DFT results

Q: What does r²SCAN+rVV10 give for a 3-atom Co cluster on the bare, p(2×2)-reconstructed Si(100) surface with buckled dimers (remark: this method missed its lab check; reactions weren't searched for, so a lower one may exist)?
A: The relative energy of the surface-bond-cleaving geometry versus the lowest-lying intact geometry is -1.81 eV.